DFT results

crystal & space group & functional & volume [Å3/atom] \\
\hline
Fe13In3 & Amm2 & DFT (PBEsol) & 12.7 \\